Simulation summary

Compound & Case & Method & Remark & Result \\
\hline
an O vacancy in amorphous Ga-Zn oxide (Ga:Zn = 1:5) & 150-atom sample no. 1, Fermi level at the conduction band minimum, against ½O2 & r2SCAN & a learned potential made the glass; not checked against measurements; corrected for the glass's own relaxation & formation energy at the most stable site (charge +2) 2.41 eV \\
interstitial H in amorphous InGaZnO4 (cooled at 3 K/ps) & 168-atom sample no. 5, Fermi level at the conduction band minimum, against ½H2 & DD-PBE0 & a learned potential made the glass; not checked against measurements & formation energy at the most stable site (charge +1) -0.43 eV; formation energy at the most stable site (charge -1, counting only the hydride at -1) 0.26 eV \\
an O vacancy in amorphous Ga-Zn oxide (Ga:Zn = 2:1) & 168-atom sample no. 6, Fermi level at the conduction band minimum, against ½O2 & HSE06 & a learned potential made the glass; not checked against measurements & formation energy at the most stable site (charge +2) 3.90 eV \\
vacant O site in amorphous In–Zn oxide (In:Zn = 1:5) & 150-atom supercell, sample 1, EF at the CBM, referenced to ½O2 & HSE06 (relaxed in HSE06) & a learned potential made the glass; not checked against measurements & formation energy at the most stable site (charge 0) 2.16 eV \\
O-site vacancy in the amorphous phase of Ga2O3 & 180-atom supercell, sample 2, EF at the CBM, referenced to ½O2 & r2SCAN & a learned potential made the glass; not checked against measurements & formation energy at the most stable site (charge +2) 2.96 eV; formation energy at the most stable site (charge 0) 2.95 eV \\
vacant O site in amorphous In–Ga oxide (In:Ga = 1:1) & 180-atom supercell, sample 2, EF at the CBM, referenced to ½O2 & HSE06 (relaxed in HSE06) & a learned potential made the glass; not checked against measurements; corrected for the glass's own relaxation & formation energy at the most stable site (charge +2) 2.45 eV \\
interstitial H in amorphous In-Ga-Zn oxide (In:Ga:Zn = 2:1:1) & 171-atom sample no. 4, Fermi level at the conduction band minimum, against ½H2 & r2SCAN & a learned potential made the glass; not checked against measurements & formation energy at the most stable site (charge +1) -1.35 eV; formation energy at the most stable site (charge -1, counting only the hydride at -1) 0.77 eV \\
interstitial H in amorphous In-Ga-Zn oxide (In:Ga:Zn = 5:1:6) & 162-atom sample no. 5, Fermi level at the conduction band minimum, against ½H2 & DD-PBE0 & a learned potential made the glass; not checked against measurements & formation energy at the most stable site (charge +1) -0.79 eV; formation energy at the most stable site (charge -1, counting only the hydride at -1) 0.25 eV; formation energy at the most stable site (charge -1, as a hydroxyl beside two trapped electrons) -0.24 eV \\
interstitial H in amorphous In-Ga-Zn oxide (In:Ga:Zn = 3:1:1) & 168-atom sample no. 3, Fermi level at the conduction band minimum, against ½H2 & HSE06 (relaxed in HSE06) & a learned potential made the glass; not checked against measurements; includes a lasting rearrangement of the glass & formation energy at the most stable site (charge -1, as a hydroxyl beside two trapped electrons) 0.11 eV \\
amorphous indium gallium oxide (In:Ga = 1:5 in atomic ratio) with interstitial hydrogen & mean over samples, Fermi level at the conduction band minimum, against ½H2 & HISS & a learned potential made the glass; not checked against measurements & formation energy at the most stable site (charge +1) -0.27 eV; formation energy at the most stable site (charge -1, counting only the hydride at -1) 0.02 eV \\
an O vacancy in amorphous In-Ga-Zn oxide (In:Ga:Zn = 1:2:1) & 171-atom sample no. 1, Fermi level at the conduction band minimum, against ½O2 & r2SCAN & a learned potential made the glass; not checked against measurements & formation energy at the most stable site (charge +2) 2.22 eV; formation energy at the most stable site (charge 0) 2.99 eV \\
amorphous indium zinc oxide (In:Zn = 1:1 in atomic ratio) with interstitial hydrogen & 162-atom supercell, sample 1, EF at the CBM, referenced to ½H2 & HSE06 (relaxed in HSE06) & a learned potential made the glass; not checked against measurements; includes a lasting rearrangement of the glass & formation energy at the most stable site (charge -1, as a hydroxyl beside two trapped electrons) -0.45 eV \\